SI<sub>2</sub> (P4<sub>2</sub>/mnm) / r2SCAN+D3(BJ) / elastic modulus C<sub>44</sub> 0.09 GPa
ZnMg<sub>5</sub>O<sub>6</sub> (Cmmm), biaxially strained by -1% in the (001) plane / PET-OMat-S (machine-learned potential) / average volume per atom 9.6 Å3/atom